tetragonal BaBiF₆ (space group P4₂/mcm) | DFT (r2SCAN) | band gap pressure coefficient: -15.3 meV/GPa | calculated change in band gap per unit volumetric strain: 0.71 eV | calculated volume deformation potential of the minimum direct band gap: -1.17 eV | volume scaling exponent of the magnetic moment: 0.04 | bulk modulus (K): 46.3 GPa